DFT results

Q: What does optB86b-vdW give for NaSbO3 [C2/m]?
A: The net magnetization is 0.00 μB/atom.

Q: What does r2SCAN meta-GGA give for Cs₂O₁₂TiW₃ [R3̄m]?
A: The net magnetization is 0.00 μB/atom.

Q: What does GGA-PBE give for BeF₆Zr [Fm3̄m]?
A: The net magnetization is 0.00 μB/atom.

Task: estimate the GGA-PBE result for KRhPb3 [Pm-3m].
Answer: net magnetization 0.00 μB/atom

Task: estimate the r2SCAN meta-GGA result for Ti4MoSi3 [I4/mcm].
Answer: net magnetization 0.00 μB/atom

Q: What does GGA-PBE give for Hf₃Lu₂O₁₂Sc₂ [P1]?
A: The net magnetization is 0.00 μB/atom.

Q: What does r2SCAN+rVV10 give for Cu₂I₃K [Cmc2₁]?
A: The net magnetization is 0.00 μB/atom.

Q: What does HSE06+D3 give for Cs₂F₄O₂W [Cm]?
A: The net magnetization is 0.00 μB/atom.

Q: What does DFT-LDA give for manganese(III) oxide hydroxide (MnO(OH)) [Cm]?
A: The net magnetization is 0.00 μB/atom.

Task: estimate the r2SCAN+rVV10 result for β-trilithium nitride [P6₃/mmc].
Answer: net magnetization 0.00 μB/atom

Q: What does r2SCAN meta-GGA give for FN₃Na₂ [C2/c]?
A: The net magnetization is 0.00 μB/atom.

Task: estimate the GGA-PBE result for titanium(III) oxyfluoride (TiOF) [Pmmn].
Answer: net magnetization 0.00 μB/atom